According to r2SCAN+rVV10, Cs6Br2ClF3 (C2/m) has a hole mass (along b) of 1.9 m_e and a hole mass (at 8° from c) of 31 m_e.
At the r2SCAN+rVV10 level, MnDyCsS3 (Cmcm) shows a hole mass (along a) of 4.2 m_e, a hole mass (along b) of 5.3 m_e and a hole mass (along c) of 5.6 m_e.